Computed values

Task: estimate the mBJ result for Na4HgAs2 (space group R-3m).
Answer: computed smallest direct gap 1.806 eV

Q: What does PET-OMat-S+D3(BJ) (machine-learned potential) give for Cd2AsI (space group R3m)?
A: The bulk modulus is 26 GPa.

Q: What does DFT (PBE) give for Hf4CSb4 (space group I4/mmm)?
A: The density of states within about 0.2 eV of the Fermi level is 0.846 states/eV per atom.

Task: estimate the DFT (PBEsol) result for Mn2Fe3Co3 (space group Pmm2) (remark: doubtful).
Answer: density of states within about 0.2 eV of the Fermi level 1.233 states/eV per atom, spin polarisation near the Fermi level 19.78 % and largest spin moment on one atom 1.474 μB

Q: What does DFT (PBE) give for Li8Fe3Pt3Si2 (space group R32)?
A: The largest spin moment on one atom is 2.340 μB.

Q: What does DFT (PBEsol) give for Mn3Al (space group I4/mmm) ((001) biaxial strain, ε = -1%)?
A: The volume is 11.9 Å³ per atom.

Task: estimate the DFT (PBEsol) result for Re3Mn3In2C2 (space group P-4m2) ((001) biaxial strain, ε = -1.5%) (remark: not the ground state).
Answer: volume 12.7 Å³ per atom

Task: estimate the PBE+D3(BJ) result for NbS2 (space group P-3m1).
Answer: density of states within about 0.2 eV of the Fermi level 0.534 states/eV per atom, mean Fermi velocity 4.900 10⁵ m/s, shear modulus (Hill average) 42.07 GPa, Young's modulus (Hill average) 100.1 GPa, elastic constant C11 177.9 GPa and elastic constant C12 33.49 GPa